| Formula | Symmetry | Method | Volume [Å³/atom] |
|---|---|---|---|
| Zn₃Hg₂CdSe₆ | Pmm2, no. 25 | MACE-MPA-0 (machine-learned potential) | 27.0 |
| ZrScSe | P4/nmm, no. 129 | PET-OMat-S (machine-learned potential) | 21.9 |
| VKCl₆ | Imm2, no. 44 | DFT (PBEsol) | 27.5 |
| Ca₂Sb₂O₂Se₃ | C2/m, no. 12 | WC | 21.4 |
| FeNaP | P4/nmm, no. 129 | PET-OMat-S (machine-learned potential) | 16.1 |
| Ir2YO6 | P-31m | HISS | 12.3 |
| SnAl₄SiSe₂ | I-4, no. 82 | HSE03 | 25.1 |
| BaLi₂O₂ | P-3m1, no. 164 | DFT (PBEsol) | 13.5 |
| SnAlV₆ | Pm-3, no. 200 | r2SCAN meta-GGA | 14.4 |
| CaSrCsO₆I | R3, no. 146 | DFT (PBEsol) | 16.9 |
| AlSiS3 | P-31m | HSE06+D3 | 19.8 |
| HfNbTa2C4 | P-1 | MACE-MPA-0 (machine-learned potential) | 11.5 |